First-principles data

crystal	symmetry	method	remark	energy of mixing from HfSnO4 and HfGeO4 in the I-4m2 structure [meV/atom]
Hf₂SnGeO₈	C222	HSE06	doubtful: it includes the strain energy of another functional's geometry	6.602